Simulation summary

one H2 molecule on free-standing monolayer h-BN with a four-atom hole (one N and its three neighbours) whose 6 rim atoms are replaced by O by RPBE-D3(0) on r²SCAN+rVV10 geometries (remark: r2SCAN+rVV10 missed its lab check on the few such cases measured; partly strain, at r2SCAN+rVV10's lattice constant) -> energy of the penetration transition state with respect to the free gas 0.309 eV, ΔE‡ for passage through the sheet from the physisorption well 0.39 eV
one He atom on free-standing monolayer h-BN with a four-atom hole (one N and its three neighbours) whose 6 rim atoms are replaced by O by r²SCAN+rVV10 (remark: r2SCAN+rVV10 missed its lab check on the few such cases measured) -> energy of the penetration transition state with respect to the free gas 0.090 eV, E<sub>ads</sub> (physisorption, negative = bound) -0.021 eV, ΔE‡ for passage through the sheet from the physisorption well 0.111 eV
individual H<sub>2</sub>S molecule on an unsupported graphene monolayer containing a single-ring six-vacancy cluster with 6 N_C substitutions on its rim by HSE06-D3(BJ) on r²SCAN+rVV10 geometries (remark: r2SCAN+rVV10 missed its lab check on the few such cases measured; one such state, which may not be the lowest) -> energy relative to the free gas (dissociated and chemisorbed) -0.41 eV
one Kr atom on free-standing monolayer h-BN with a six-atom hole (one ring) whose 6 rim atoms each carry one H by RPBE-D3(0) on r²SCAN+rVV10 geometries (remark: r2SCAN+rVV10 missed its lab check on the few such cases measured; partly strain, at r2SCAN+rVV10's lattice constant) -> energy of the penetration transition state with respect to the free gas 1.87 eV, ΔE‡ for passage through the sheet from the physisorption well 1.99 eV
one Ne atom on free-standing monolayer h-BN with a divacancy by HSE06-D3(BJ) on r²SCAN+rVV10 geometries (remark: r2SCAN+rVV10 missed its lab check on the few such cases measured; bonds of the sheet break open; partly strain, at r2SCAN+rVV10's lattice constant) -> energy of the penetration transition state with respect to the free gas 2.91 eV, ΔE‡ for passage through the sheet from the physisorption well 2.94 eV, energy needed to climb from the intrapore minimum to the highest point on the way through 2.94 eV
one Ar atom on free-standing monolayer h-BN with a four-atom hole (one N and its three neighbours) whose 6 rim atoms are replaced by O by RPBE-D3(0) on r²SCAN+rVV10 geometries (remark: r2SCAN+rVV10 missed its lab check on the few such cases measured; partly strain, at r2SCAN+rVV10's lattice constant) -> energy of the penetration transition state with respect to the free gas 1.63 eV, ΔE‡ for passage through the sheet from the physisorption well 1.72 eV
one H2 molecule on free-standing monolayer 1H-WSe2 with one Se vacancy in the upper face by RPBE-D3(0) on r²SCAN+rVV10 geometries (remark: r2SCAN+rVV10 missed its lab check on the few such cases measured; one such state, which may not be the lowest) -> energy relative to the free gas (dissociated and chemisorbed) -0.50 eV
one Ar atom on free-standing graphene with a six-atom hole (one ring) whose 6 rim atoms each carry one H by rev-vdW-DF2 on r²SCAN+rVV10 geometries (remark: r2SCAN+rVV10 missed its lab check on the few such cases measured; partly strain, at r2SCAN+rVV10's lattice constant) -> energy of the penetration transition state with respect to the free gas 2.09 eV, ΔE‡ for passage through the sheet from the physisorption well 2.21 eV